Computed values

Within LDA, the Ru-Cu-Ni compound Ru2CuNi (#10) (pressure: 5 GPa) is found to have a volume of 11.8 Å³/atom.
GeSiCSn (#31) (+3% [100] uniaxial strain) was studied in PBEsol, where its volume equals 17.0 Å³/atom.